reaction Pt(CH3)2(CO)2* → Pt(CH3)(CO)2* + CH3* on Si-terminated PtSi(011) (axes b < a < c) precovered with 5.7 Cl per nm², surface cell area 1.58 nm²; rev-vdW-DF2; stretched Pt-C bond length in the TS geometry (bond breaking): 2.41 Å; rigid-slab imaginary frequency at the first-order saddle point, given as a positive number: 412 cm-1; q_Bader(ads) at the TS: 0.11 e; zero-point vibrational energy correction to the forward reaction barrier: -0.03 eV